r2SCAN gives the neutral Sr vacancy (V_Sr) in GeHgSr2 (Fm-3m) (pure-element reservoirs, 32-atom supercell) (remark: doubtful) a formation energy E_f of 2.24 eV.
SevenNet-0 (machine-learned potential) predicts that the neutral B vacancy (V_B) (4-fold site) in B4CeNi (I4/mmm) (pure-element reservoirs, 24-atom supercell) has a formation energy E_f of 1.74 eV.
optPBE-vdW predicts that the neutral Ba vacancy (V_Ba) in BaP2Pt (P2/m) (pure-element reservoirs, 32-atom supercell) (remark: doubtful: it includes the strain energy of another functional's geometry) has a formation energy E_f of 3.23 eV.
HSE06 predicts that neutral antisite Al on the Fe sublattice (Al_Fe) in Al9BaFe2 (P6/mmm) (pure-element reservoirs, 24-atom supercell) (remark: doubtful: it includes the strain energy of another functional's geometry) has a formation energy E_f of 0.66 eV.
PET-OMat-S (machine-learned potential) predicts that the neutral Ba vacancy (V_Ba) in Ba2BiMgO6 (Fm-3m) (pure-element reservoirs, 30-atom supercell) has a formation energy E_f of 8.71 eV.
r2SCAN+rVV10 gives the neutral Cl vacancy (V_Cl) in a sheet of PdCl2 (palladium chloride) (supercell of 36 atoms, under palladium-rich conditions) (remark: doubtful: it includes the strain energy of another functional's geometry) a formation energy E_f of 1.61 eV.
r2SCAN gives the neutral Mg vacancy (V_Mg) in F6Mg2Pb (P-31m) (pure-element reservoirs, 27-atom supercell) a formation energy E_f of 11.21 eV.
r2SCAN+D3(BJ) predicts that neutral antisite vanadium on the W sublattice (site 2 of 2) in S2Se2VW (Pm) (pure-element reservoirs, 24-atom supercell) has a formation energy E_f of -0.23 eV.